Simulation summary

Task: estimate the r2SCAN + spin-orbit coupling result for Ca2BN2H (space group Pnma).
Answer: spin splitting of the valence band 0.00 meV, valence-band linear Rashba/Dresselhaus spin-splitting coefficient 0.00 eV Å, SOC-induced conduction-band spin splitting 0.00 meV and spin-splitting coefficient αCB 0.00 eV Å

Task: estimate the r2SCAN + spin-orbit coupling result for Sr4PI5 (space group C2/m).
Answer: spin splitting of the valence band 0.00 meV, valence-band linear Rashba/Dresselhaus spin-splitting coefficient 0.00 eV Å, SOC-induced conduction-band spin splitting 0.00 meV and spin-splitting coefficient αCB 0.00 eV Å

Q: What does r2SCAN + spin-orbit coupling give for C10H4O2S2 (space group P21/c)?
A: The spin splitting of the valence band is 0.00 meV, the valence-band linear Rashba/Dresselhaus spin-splitting coefficient is 0.00 eV Å, the SOC-induced conduction-band spin splitting is 0.00 meV and the spin-splitting coefficient αCB is 0.00 eV Å.

Q: What does r2SCAN + spin-orbit coupling give for C11H11NO4 (space group P-1, no. 2)?
A: The spin splitting of the valence band is 0.00 meV, the valence-band linear Rashba/Dresselhaus spin-splitting coefficient is 0.00 eV Å, the SOC-induced conduction-band spin splitting is 0.00 meV and the spin-splitting coefficient αCB is 0.00 eV Å.

Task: estimate the r2SCAN + spin-orbit coupling result for C15H19NO4S (space group P2_1, no. 4).
Answer: spin splitting of the valence band 0.00 meV and SOC-induced conduction-band spin splitting 0.00 meV

Q: What does r2SCAN + spin-orbit coupling give for BaWO3(SeO3) (space group P2_1/c, no. 14)?
A: The spin splitting of the valence band is 0.00 meV, the valence-band linear Rashba/Dresselhaus spin-splitting coefficient is 0.00 eV Å, the SOC-induced conduction-band spin splitting is 0.00 meV and the spin-splitting coefficient αCB is 0.00 eV Å.

Q: What does r2SCAN + spin-orbit coupling give for Cs3SrCu2(SCN)7 (space group I-42m, no. 121)?
A: The spin splitting of the valence band is 0.00 meV and the SOC-induced conduction-band spin splitting is 0.00 meV.

Q: What does r2SCAN + spin-orbit coupling give for TlSrSeI (space group R3m, no. 160)?
A: The spin splitting of the valence band is 20 meV, the valence-band linear Rashba/Dresselhaus spin-splitting coefficient is 0.35 eV Å, the SOC-induced conduction-band spin splitting is 250 meV and the spin-splitting coefficient αCB is 0.74 eV Å.

Q: What does r2SCAN + spin-orbit coupling give for Ce(AsO4)Br (space group C2/m, no. 12)?
A: The spin splitting of the valence band is 0.00 meV, the valence-band linear Rashba/Dresselhaus spin-splitting coefficient is 0.00 eV Å, the SOC-induced conduction-band spin splitting is 0.00 meV and the spin-splitting coefficient αCB is 0.00 eV Å.

Q: What does r2SCAN + spin-orbit coupling give for BaHgSe2 (space group Pmc2_1, no. 26)?
A: The spin splitting of the valence band is 73 meV, the valence-band linear Rashba/Dresselhaus spin-splitting coefficient is 0.52 eV Å, the SOC-induced conduction-band spin splitting is 0.00 meV and the spin-splitting coefficient αCB is 0.11 eV Å.

Q: What does r2SCAN + spin-orbit coupling give for C12H14Br2SiZr (space group C2/c, no. 15)?
A: The spin splitting of the valence band is 0.00 meV, the valence-band linear Rashba/Dresselhaus spin-splitting coefficient is 0.00 eV Å, the SOC-induced conduction-band spin splitting is 0.00 meV and the spin-splitting coefficient αCB is 0.00 eV Å.

Task: estimate the r2SCAN + spin-orbit coupling result for Rb2PdICl3 (space group Amm2).
Answer: spin splitting of the valence band 4 meV, valence-band linear Rashba/Dresselhaus spin-splitting coefficient 0.08 eV Å, SOC-induced conduction-band spin splitting 0.00 meV and spin-splitting coefficient αCB 0.05 eV Å

Task: estimate the r2SCAN + spin-orbit coupling result for La2O2ICl (space group P4mm, no. 99).
Answer: spin splitting of the valence band 0.00 meV and SOC-induced conduction-band spin splitting 0.00 meV

Task: estimate the r2SCAN + spin-orbit coupling result for LiBaLaCl6 (space group P-31c, no. 163).
Answer: spin splitting of the valence band 0.00 meV, valence-band linear Rashba/Dresselhaus spin-splitting coefficient 0.00 eV Å, SOC-induced conduction-band spin splitting 0.00 meV and spin-splitting coefficient αCB 0.00 eV Å

Task: estimate the r2SCAN + spin-orbit coupling result for RbGaCr2O8 (space group C2/m, no. 12).
Answer: spin splitting of the valence band 0.00 meV, valence-band linear Rashba/Dresselhaus spin-splitting coefficient 0.00 eV Å, SOC-induced conduction-band spin splitting 0.00 meV and spin-splitting coefficient αCB 0.00 eV Å

Task: estimate the r2SCAN + spin-orbit coupling result for RaSr2Bi2 (space group P-3m1, no. 164).
Answer: spin splitting of the valence band 0.00 meV, valence-band linear Rashba/Dresselhaus spin-splitting coefficient 0.00 eV Å, SOC-induced conduction-band spin splitting 0.00 meV and spin-splitting coefficient αCB 0.00 eV Å

Q: What does r2SCAN + spin-orbit coupling give for LaAuSnTe3 (space group P2_1/m, no. 11)?
A: The spin splitting of the valence band is 0.00 meV, the valence-band linear Rashba/Dresselhaus spin-splitting coefficient is 0.00 eV Å, the SOC-induced conduction-band spin splitting is 0.00 meV and the spin-splitting coefficient αCB is 0.00 eV Å.

Task: estimate the r2SCAN + spin-orbit coupling result for Ni(SeO3)2 (space group P21/c).
Answer: spin splitting of the valence band 0.00 meV, valence-band linear Rashba/Dresselhaus spin-splitting coefficient 0.00 eV Å, SOC-induced conduction-band spin splitting 0.00 meV and spin-splitting coefficient αCB 0.00 eV Å

Q: What does r2SCAN + spin-orbit coupling give for K2Mg2Nb4O13 (space group C2/m, no. 12)?
A: The spin splitting of the valence band is 0.00 meV, the valence-band linear Rashba/Dresselhaus spin-splitting coefficient is 0.00 eV Å, the SOC-induced conduction-band spin splitting is 0.00 meV and the spin-splitting coefficient αCB is 0.00 eV Å.

Q: What does r2SCAN + spin-orbit coupling give for Rb2NaAlAs2 (space group Ibam, no. 72)?
A: The spin splitting of the valence band is 0.00 meV, the valence-band linear Rashba/Dresselhaus spin-splitting coefficient is 0.00 eV Å, the SOC-induced conduction-band spin splitting is 0.00 meV and the spin-splitting coefficient αCB is 0.00 eV Å.

Q: What does r2SCAN + spin-orbit coupling give for Tl3TeF (space group Pm-3m)?
A: The spin splitting of the valence band is 0.00 meV, the valence-band linear Rashba/Dresselhaus spin-splitting coefficient is 0.00 eV Å, the SOC-induced conduction-band spin splitting is 0.00 meV and the spin-splitting coefficient αCB is 0.00 eV Å.

Q: What does r2SCAN + spin-orbit coupling give for BiGaSeO6 (space group P-31c, no. 163)?
A: The spin splitting of the valence band is 0.00 meV, the valence-band linear Rashba/Dresselhaus spin-splitting coefficient is 0.00 eV Å, the SOC-induced conduction-band spin splitting is 0.00 meV and the spin-splitting coefficient αCB is 0.00 eV Å.

Task: estimate the r2SCAN + spin-orbit coupling result for CsBiGeCl6 (space group P312, no. 149).
Answer: spin splitting of the valence band 4 meV, SOC-induced conduction-band spin splitting 43 meV and spin-splitting coefficient αCB 0.29 eV Å

Q: What does r2SCAN + spin-orbit coupling give for Rb2SrCaAs2 (space group P-4m2, no. 115)?
A: The spin splitting of the valence band is 0.00 meV and the SOC-induced conduction-band spin splitting is 0.00 meV.